DFT results

Formula & Symmetry & Functional & Result \\
\hline
Mo₂Se₃S & P3m1 & r2SCAN+rVV10 & mean phonon frequency (Mo) 236 cm-1; mean phonon frequency (Se) 192 cm-1; mean phonon frequency (S) 308 cm-1 \\
CsFeS₂ & Immm & r2SCAN+rVV10 & rms displacement along one axis at 0 K (Cs) 0.051 Å; rms displacement along one axis at 0 K (Fe) 0.049 Å; rms displacement along one axis at 0 K (S) 0.062 Å \\